{"formula": "ordered In0.5Ga0.5N", "sg": "#38", "case": "Zn incorporated on the In sublattice (site 2 of 3), 1 of 8 replaced", "xc": "DFT (r2SCAN)", "lattice constant a [Å]": 3.310, "lattice constant b [Å]": 13.38, "lattice constant c [Å]": 9.476, "mean distance from the doped site to its 4 nearest neighbours [Å]": 2.029, "change in volume per atom [%]": -1.627}
{"formula": "Ga2S2Te", "sg": "#109", "case": "Se incorporated on the Ga sublattice, 1 of 12 replaced", "xc": "hybrid DFT (HSE06)", "lattice constant a [Å]": 7.206, "lattice constant c [Å]": 10.86, "mean distance from the doped site to its 4 nearest neighbours [Å]": 2.807, "change in volume per atom [%]": 6.406}
{"formula": "MgGa2Se2Te2", "sg": "#1", "case": "Ca incorporated on the Mg sublattice, 1 of 5 replaced", "xc": "DFT (r2SCAN)", "lattice constant a [Å]": 6.069, "lattice constant b [Å]": 6.141, "lattice constant c [Å]": 6.929, "mean distance from the doped site to its 4 nearest neighbours [Å]": 2.931, "change in volume per atom [%]": 2.082}
{"formula": "TiAl3-type Pd3In", "sg": "I4/mmm", "case": "Cu substituting for Pd (site 1 of 2), 1 in 24", "xc": "DFT (r2SCAN)", "lattice constant a [Å]": 4.130, "lattice constant c [Å]": 7.458, "mean distance from the doped site to its 12 nearest neighbours [Å]": 2.795, "change in volume per atom [%]": -0.546}
{"formula": "zinc-blende InAs", "sg": "#216", "case": "Ru incorporated on the In sublattice, 1 of 16 replaced", "xc": "DFT (r2SCAN)", "lattice constant a [Å]": 6.079, "mean distance from the doped site to its 4 nearest neighbours [Å]": 2.380, "change in volume per atom [%]": -1.403}
{"formula": "La2AgAl7", "sg": "#115", "case": "Zn incorporated on the Al sublattice (site 2 of 5), 1 of 28 replaced", "xc": "DFT (r2SCAN)", "lattice constant a [Å]": 4.362, "lattice constant c [Å]": 11.07, "mean distance from the doped site to its 4 nearest neighbours [Å]": 2.602, "change in volume per atom [%]": -0.369}
{"formula": "La2W2O9", "sg": "#2", "case": "Sr incorporated on the La sublattice (site 2 of 2), 1 of 4 replaced", "xc": "hybrid DFT (HSE06)", "lattice constant a [Å]": 7.083, "lattice constant b [Å]": 7.337, "lattice constant c [Å]": 7.341, "mean distance from the doped site to its 9 nearest neighbours [Å]": 2.637, "change in volume per atom [%]": 0.994}
{"formula": "Sr2La2O5", "sg": "#64", "xc": "DFT (r2SCAN)", "lattice constant a [Å]": 12.28, "lattice constant b [Å]": 6.821, "lattice constant c [Å]": 6.857}
{"formula": "ordered In0.875Al0.125P0.5As0.5", "sg": "#8", "case": "Sb incorporated on the P sublattice (site 2 of 4), 1 of 12 replaced", "xc": "DFT (r2SCAN)", "lattice constant a [Å]": 7.321, "lattice constant b [Å]": 4.227, "lattice constant c [Å]": 27.73, "mean distance from the doped site to its 4 nearest neighbours [Å]": 2.766, "change in volume per atom [%]": 1.339}
{"formula": "ZrNb3O6", "sg": "R-3", "case": "W substituting for Nb, 1 in 12", "xc": "hybrid DFT (HSE06)", "lattice constant a [Å]": 8.149, "lattice constant c [Å]": 14.48, "mean distance from the doped site to its 5 nearest neighbours [Å]": 2.123, "change in volume per atom [%]": -0.356}
{"formula": "TaRuCoAl", "sg": "#216", "case": "Ni incorporated on the Co sublattice, 1 of 8 replaced", "xc": "DFT-PBEsol", "lattice constant a [Å]": 6.027, "mean distance from the doped site to its 8 nearest neighbours [Å]": 2.608, "change in volume per atom [%]": 0.144}
{"formula": "YScCu2O4", "sg": "#164", "case": "S incorporated on the O sublattice (site 2 of 2), 1 of 16 replaced", "xc": "DFT (r2SCAN)", "lattice constant a [Å]": 3.410, "lattice constant c [Å]": 11.52, "mean distance from the doped site to its nearest neighbour [Å]": 1.988, "change in volume per atom [%]": 3.275}
{"formula": "ScBiO4", "sg": "#65", "xc": "DFT (r2SCAN)", "lattice constant a [Å]": 6.735, "lattice constant b [Å]": 6.992, "lattice constant c [Å]": 3.282}
{"formula": "W2RuAl5", "sg": "#123", "case": "Sn incorporated on the Al sublattice (next to 8 Al and 4 W), 1 of 20 replaced", "xc": "DFT (r2SCAN)", "lattice constant a [Å]": 3.818, "lattice constant c [Å]": 8.237, "mean distance from the doped site to its 12 nearest neighbours [Å]": 2.859, "change in volume per atom [%]": 1.561}
{"formula": "Sr2AlNbO6", "sg": "Fm-3m", "case": "Be substituting for Al, 1 in 4", "xc": "DFT (r2SCAN)", "lattice constant a [Å]": 7.800, "mean distance from the doped site to its 6 nearest neighbours [Å]": 1.983, "change in volume per atom [%]": 0.482}
{"formula": "Ti4Ni2P3", "sg": "Amm2", "case": "Zr substituting for Ti (site 1 of 3), 1 in 16", "xc": "DFT (r2SCAN)", "lattice constant a [Å]": 3.477, "lattice constant b [Å]": 10.79, "lattice constant c [Å]": 6.352, "mean distance from the doped site to its 11 nearest neighbours [Å]": 2.745, "change in volume per atom [%]": 1.251}